Calculated properties

Formula, System, Method, Remark, Isotropic part of the ¹³⁹La hyperfine tensor [MHz], Anisotropic ¹³⁹La hyperfine coupling constant b (A∥ = a + 2b) [MHz]
hexagonal lanthana, "complex of hafnium on the lanthanum site and the lanthanum vacancy, charge -3, spin 1/2, about C1 symmetry, nucleus: La with 7 O at 2.39 to 2.74 Å, 3.88 Å from the atom with the most spin", r2SCAN on HSE06 geometries, not fully relaxed; probably depends on the cell's size; the isotropic part lacks core polarization, 10.1, 7.33